First-principles data

compound	symmetry	case	method	density of states within about 0.4 eV of the Fermi energy [states/eV per atom]
Ga1 La3 Se4 Y2	Cm	-	DFT (r2SCAN)	0.394
Cu2 Rh2 Zn3	R-3m	ruthenium on the rhodium site, doped with 25% ruthenium	DFT (PBEsol)	0.611
Al2 In1 Pd8	C2/m	-	DFT (r2SCAN)	0.371
Ni2B (dinickel boride)	I4/mcm	aluminum on the boron site, doped with 6.25% aluminum	AM05	0.666